Calculated properties

compound & case & functional & remark & impurity segregation energy with respect to the substitutional position in bulk Cu (negative = attractive) [eV] \\
\hline
Ga solute at the fcc Cu Σ5 (001) twist grain boundary & Cu substitutional site, 1.1 Å off the boundary plane, 1 solute/0.64 nm² & r2SCAN & this method missed its lab check & -0.12 \\